| Crystal | Space group | Case | Theory | Remark | Result |
|---|---|---|---|---|---|
| orthorhombic tin antimonide SnSb3 | Pmm2, No. 25 | neutral antimony vacancy (V(Sb)) (next to 6 Sb), 32-atom cell, Sn-rich growth conditions | HSE06 | doubtful: it includes the strain energy of another functional's geometry | defect formation energy 1.4 eV |
| monoclinic indium tantalum oxide InTaO3 | C2/m, No. 12 | (1 1 0)-oriented surface, t_film = 12.5 Å | r2SCAN | - | ionization energy 5.9 eV |
| tetragonal Rh4CoAl5 intermetallic | P4/mmm, No. 123 | (1 1 0)-oriented surface, t_film = 8.3 Å | LDA | doubtful: it includes the strain energy of another functional's geometry | surface energy 2.4 J/m2 |
| hexagonal lanthanum nickel antimonide LaNiSb | P63/mmc, No. 194 | (11-20)-oriented surface, t_film = 8.7 Å | HSE06 | doubtful: this k-mesh is coarse for a metal | ionization energy 4.0 eV |
| orthorhombic lanthanum iron silicide LaFeSi2 | Cmcm, No. 63 | (0 0 1)-oriented surface, t_film = 10.0 Å | HSE12s | doubtful | work function 3.6 eV |
| monoclinic thallium copper titanium telluride TlCuTiTe3 | P21/m, No. 11 | (0 1 0)-oriented surface, t_film = 5.8 Å | r²SCAN+SOC | - | work function 4.8 eV |
| w-boron nitride | - | nickel substitutional on boron (Ni(B)), 1 in every 36 substituted | PBEsol+DMFT | - | largest lasting moment of a d shell in the paramagnet 2.149 μB; largest instantaneous moment of a d shell 2.256 μB |
| NbRu2Pt | P4/mmm | Mo substituting for Nb, 1 in 8 | PBEsol | - | density of states within about 0.4 eV of the Fermi level 0.747 states/eV per atom |